First-principles data

trigonal GaIn$_{3}$Se$_{3}$S (P3m1), neutral vacant Se site (site 2 of 3), 32-atom host supercell, chemical potentials taken from the elemental phases by PET-OMat-S+D3(BJ) (machine-learned potential) -> formation energy 3.1 eV
trigonal Sn$_{4}$Ge$_{2}$Se$_{3}$Te$_{3}$ (P3m1), neutral vacant Te site (site 3 of 3), 36-atom host supercell, chemical potentials taken from the elemental phases by DFT-PBEsol -> formation energy 2.0 eV
Sc2GaBi3 (P-6m2), neutral Bi vacancy (6-fold site), 24-atom cell, from the pure elements by DFT-PBE -> formation energy 2.4 eV
monoclinic In$_{2}$SrBaO$_{5}$ (Cc), neutral Ba-on-Sr antisite, 36-atom host supercell, chemical potentials taken from the elemental phases by SevenNet-l3i5 (machine-learned potential) -> formation energy 0.4 eV
Ba2ZrNbO6 (P4/mmm), neutral Ba vacancy, 30-atom cell, from the pure elements by DFT-PBE -> formation energy 2.6 eV
orthorhombic PtNa$_{2}$O$_{2}$ (Immm), neutral vacant Na site, -1.2% biaxial (001) strain, 35-atom supercell, elemental reference states by DFT-PBE -> formation energy 1.7 eV
trigonal ZnCd$_{2}$MgS$_{4}$ (P3m1), neutral vacant S site (next to 1 Cd and 3 Mg), 32-atom host supercell, chemical potentials taken from the elemental phases by PET-OMat-S (machine-learned potential) -> formation energy 3.5 eV
trigonal SnSSe (P3m1), neutral vacant S site (site 1 of 3), 36-atom host supercell, chemical potentials taken from the elemental phases by PBE+D3(BJ) -> formation energy 1.7 eV